Calculated properties

## one excess Ti atom in hydrogenated a-SiCN at 39 at.% H, Fermi level in the centre of the gap
r2SCAN results
remark: not checked against measurements; the glass is a bond-switching model; no lower charge was tried
most stable charge state: 0.00 e

## formation of IrCl(CO)2* and CO* from IrCl(CO)3* on the (111) facet of Ir already carrying 5.8 CO* per nm², 1.03 nm² surface supercell
harmonic transition-state theory on rev-vdW-DF2 results
remark: this method missed its lab check on clean surfaces' barriers; the layer rearranges into a higher form than its reference, and a lower one may exist; may be too fast, as any rise to the separated fragments isn't counted
log10 of the forward rate constant in s⁻¹ (200 °C): 9.6
log10 of the forward rate constant in s⁻¹ (300 °C): 10.1
log10 of the forward rate constant in s⁻¹ (400 °C): 10.5
log10 of the reaction probability per collision from the gas (300 °C, if the layer doesn't block it): 0.0

## a-Si3N4 with 4.3 NH2/nm² and 4.3 NH/nm², etch step (*N)2SiF2 + HF(g) + NH3(g) → (*N)SiF3 + *NH + NH3(g) (HF breaking the Si-N back bond, with NH3 as the proton's relay; once the site has reacted with 1 HF), reacting Si: initial d(Si-F) = 1.59, 1.60 Å, d(Si-N) = 1.71, 1.73 Å, 1.71 Å bond broken, 1.16 nm² supercell
HSE06-D3(BJ)//r2SCAN+rVV10 results
remark: not checked against measurements; a better way to the gas may need less; its edge-sharing tetrahedra may be unusually reactive; one patch of a glass that a learned potential made; one site of one small amorphous model; the surface is metastable, as it has a lower form
desorption energy of the gaseous product: 0.28 eV

## amorphous In-Zn mixed oxide with a molar In-to-Zn ratio of 2:1, In atom (neighbours O at 2.08, 2.11, 2.17, 2.25 and 2.35 Å; H at 1.81 Å; nearest metal Zn at 3.03 Å; 1.81 Å from the defect) at interstitial H (charge -1; as H on metal; nearest metals In at 1.8 Å, In at 1.8 Å, In at 3.2 Å, In at 3.5 Å and In at 3.6 Å)
LAK ΔSCF on r2SCAN geometries results
remark: not checked against measurements; a learned potential made the glass; usually not the lowest form at this charge; includes a lasting rearrangement of the glass; without the cell's charged background, about 0.2 eV higher per unit of positive charge
core-level In 3d binding-energy shift (relative to its element's mean in the defect-free film): -0.30 eV

## amorphous In-Zn mixed oxide with a molar In-to-Zn ratio of 1:3, Zn atom (neighbours O at 1.96, 1.99 and 2.04 Å; H at 1.67 Å; nearest metal Zn at 2.83 Å; 1.67 Å from the defect) at an O vacancy holding two H (charge 0; as two H on metals; the missing O was bonded to 4 Zn; nearest metals Zn at 1.7 Å, Zn at 2.0 Å, Zn at 2.5 Å, Zn at 3.1 Å and Zn at 3.4 Å)
HSE06 on r2SCAN geometries results
remark: such values missed their lab check; a learned potential made the glass; includes a lasting rearrangement of the glass
quadrupole coupling C_Q of ⁶⁷Zn: -8.5 MHz
field-gradient asymmetry η: 0.61

## N vacancy near the interface of SiO2 on Si3N4 (model 2), distance to interface 2 = 1.2 Å, in a-Si3N4, Si coordination number 3
r2SCAN results
remark: one site in one model; the defect moves or rebonds away from this site; the same calculation in HSE06 missed its lab check
effective correlation energy U (charge 0): -1.23 eV

## TiI2(ads) → TiI(ads) + I(ads) on Ti5Si3(0001) with mixed Si/Ti termination
harmonic transition-state theory on optB88-vdW//rev-vdW-DF2 results
remark: the same calculation in rev-vdW-DF2 missed its lab check on barriers; the program warned about an electronic state
log10 of the backward rate constant in s⁻¹ (300 °C, per site at unit coverages): 7.7

## elementary step Si3H8* + Br* → SiH3SiH2SiH2* + HBr* on hexagonal MoSi2(10-11) with Si termination
harmonic transition-state theory on r2SCAN+rVV10//rev-vdW-DF2 results
remark: the same calculation in rev-vdW-DF2 missed its lab check on barriers; a bond is so stretched that an adsorbate may be little more than its pieces
log10 of the backward rate constant in s⁻¹ (300 °C, per site at unit coverages): -1.0

## one adsorbed Nb atom on an Pt(111) substrate
RPBE results
remark: the same calculation in r2SCAN+rVV10 missed its lab check on barriers
hopping diffusion barrier in the easiest direction: 0.246 eV

## diamond-cubic germanium (space group Fd-3m), Ga–vacancy pair (GaGe–VGe), measured cell parameters, net charge -2, electron spin 1/2, defect symmetry close to Cs
PBEsol on HSE06 geometries results
remark: probably depends on the cell's size; sensitive to the k-mesh
net spin on all the Ga atoms: 0.01 electrons
net spin on all the Ge atoms: 0.99 electrons

## the gas-phase protolysis Ni(CH3O)Cl + CH3OH → Ni(CH3O)2 + HCl
r2SCAN-D4//ωB97X-D3(BJ) results
remark: the same calculation in ωB97M-V missed its lab check on transition metals' reaction enthalpies
reaction enthalpy at 298 K: 66.4 kJ/mol

## La–Re pair (neutral atoms, isolated), lowest-lying state found, measured from the free-atom dissociation limit
scalar-relativistic MP2 results
remark: not checked against measurements; lacks spin-orbit coupling, which matters here
interaction energy (1.1 Å apart): 192.3 eV
interaction energy (1.2 Å apart): 118.4 eV
interaction energy (1.3 Å apart): 72.00 eV
interaction energy (1.4 Å apart): 42.61 eV

## near-interface V_Si in the HfO2/SiO2/Si(001) gate stack, in Si, 4.4 Å from interface 1 (upper Si(001) face in contact with SiO2), site coordinated by 4 Si
HSE06 results
remark: one site in one model; a metastable level; the defect moves or rebonds away from this site; a nearby site is lower; a lower state of another sort isn't counted; not converged with the cell's size; this method missed its lab check
transition level above valence band of Si (+2/+1): 0.20 eV
transition level below conduction band of Si (+2/+1): 0.92 eV
transition level above valence band of amorphous SiO2 (+2/+1): 4.17 eV
transition level below conduction band of amorphous SiO2 (+2/+1): 3.30 eV
transition level above valence band of amorphous HfO2 (+2/+1): 3.41 eV
transition level below conduction band of amorphous HfO2 (+2/+1): 2.14 eV

## monoclinic zirconium(IV) oxide (space group P21/c), Ca atom occupying a Zr lattice site paired with a Ti atom occupying a Zr lattice site (CaZr–TiZr), charge -1, spin 1/2, about C1 symmetry, nucleus: Zr with 7 O at 2.05 to 2.22 Å, 2.2 Å from the atom with the most spin
HSE06 results
remark: this charge is never the stable one; the isotropic part is numerically unsure by about 3 MHz; the isotropic part lacks core polarization
principal ⁹¹Zr hyperfine value (smallest in size): 6.46 MHz
principal ⁹¹Zr hyperfine value (middle in size): 6.60 MHz
principal ⁹¹Zr hyperfine value (largest in size): 7.62 MHz

## near-interface O interstitial in the o-Hf0.5Zr0.5O2(100)/a-Al2O3 stack, 0.6 Å into the orthorhombic Hf0.5Zr0.5O2 from interface 1, bonded to 1 Al + 1 Hf + 1 O + 1 Zr at charge +2, bonded to 1 Al + 1 Hf + 1 Zr at charge -2
TASK results
remark: one site in one model; a metastable level in HSE06; the defect moves or rebonds away from this site; the same calculation in HSE06 missed its lab check
transition level above valence band of orthorhombic Hf0.5Zr0.5O2 (+2/+1): 0.68 eV
transition level above valence band of orthorhombic Hf0.5Zr0.5O2 (0/-1): 1.54 eV
transition level above valence band of orthorhombic Hf0.5Zr0.5O2 (-1/-2): 1.48 eV

## amorphous Ga-Zn mixed oxide with a molar Ga-to-Zn ratio of 2:1, O atom (bonded to 1 Ga and 3 Zn; 2.68 Å from the defect) at an O vacancy holding two H (charge 0; as two H on metals; the missing O was bonded to 2 Ga and 2 Zn; nearest metals Zn at 1.7 Å, Ga at 2.0 Å, Ga at 2.2 Å, Zn at 2.4 Å and Zn at 3.5 Å)
r2SCAN results
remark: not checked against measurements; a learned potential made the glass; with the core hole its sign may differ
initial-state O 1s binding-energy shift (relative to its element's mean in the defect-free film): 0.11 eV
initial-state O 1s binding-energy shift (relative to the same atom without the defect): 0.13 eV

## N-doped HfS2 (P3̅m1), 5.56% N_S, 1.7×10²¹ cm⁻³, layered bulk, periodic dopants (q = 0), undoped r2SCAN+rVV10 cell, w/o SOC
r2SCAN on r2SCAN+rVV10 geometries results
remark: not checked against measurements
shift of the valence band edge on doping (aligned at the host's cores): -0.032 eV
spectral weight kept by the valence band edge: 93 %
share of the valence band edge on N: 0.5 %
shift of the conduction band edge on doping (aligned at the host's cores): 0.233 eV
spectral weight kept by the conduction band edge: 85 %
share of the conduction band edge on N: 0.8 %

## gaseous 1,2,4-triazole, C atom (bonded to H and 2 N; C-N 1.32 to 1.34 Å), isolated molecule
CCSD(T) with a fixed core hole on r2SCAN+rVV10 geometries results
core-level C 1s binding-energy shift (relative to C bonded to 4 H in gaseous CH4): 2.01 eV

## 4H-carborundum (space group P63mc), Au interstitial (Au_i), 4H polytype, q = 0, S = 1/2, ~C1
DD-PBE0 on HSE06 geometries results
remark: this charge is never the stable one
net spin on all the Au atoms: 0.01 electrons
net spin on all the C atoms: 0.39 electrons
net spin on all the Si atoms: 0.60 electrons

## interstitial O at the coincidence heterointerface joining Al-terminated θ-phase CuAl2(001) to Ta-terminated WC-structured TaN(0001), Γ = 1/1.08 atoms/nm², 3:15 interface supercell, twisted by 15°, TaN lattice strained 0.1% and -3.7%
RPBE results
remark: the same calculation in r2SCAN missed its lab check; an idealized interface, with no sites tried inside the TaN; the conductor would break within itself first; the fracture surfaces are metastable
Rice-Wang change in the work of separation per solute atom (negative if embrittling) (solute on the TaN fracture surface): -0.98 eV

## tantalum(IV) carbide (space group Fm-3m), isolated [110] wire in vacuum, 1.27 nm in diameter,, 36 atoms/cell, cell formula Ta18C18
PBEsol on rescaled r2SCAN geometries results
remark: not checked against measurements
excess energy over the bulk crystal (0 K): 0.756 eV/atom
excess energy per nominal surface area (0 K): 3.49 J/m²

## amorphous InGaZnO_x (In/Ga/Zn molar ratio 1/2/1), Ga atom (bonded to 5 O; 3.76 Å from the defect) at an O vacancy (charge 0; the missing O was bonded to 1 In and 2 Ga; nearest metals Ga at 1.4 Å, Ga at 1.5 Å, In at 3.3 Å, In at 3.4 Å and Ga at 3.5 Å)
HSE06 on r2SCAN geometries results
remark: such values missed their lab check; a learned potential made the glass; includes a lasting rearrangement of the glass; the sign means little, as η is near 1
quadrupole coupling C_Q of ⁷¹Ga: -23.8 MHz

## zinc monosulfide (space group F-43m), Cl substituting for S at the Zn core of a 30° Shockley partial, Burgers vector 1/6⟨112⟩, line along ⟨110⟩, glide plane (111), core structure: glide set, unreconstructed, one defect per 15.2 Å of line
HSE06 on r2SCAN geometries results
remark: not checked against measurements
most stable charge state (at the core, Fermi level at mid-gap): 1 e
most stable charge state (in the bulk, Fermi level at mid-gap): 1 e

## amorphous In-Zn mixed oxide with a molar In-to-Zn ratio of 5:1, O atom (bonded to 3 In; 3.53 Å from the defect) at interstitial H (charge +1; as a hydroxyl; nearest metals Zn at 2.5 Å, In at 2.6 Å, In at 2.7 Å, In at 2.9 Å and In at 3.1 Å)
r2SCAN results
remark: such values missed their lab check; a learned potential made the glass
quadrupole coupling C_Q of ¹⁷O: 3.17 MHz
field-gradient asymmetry η: 0.72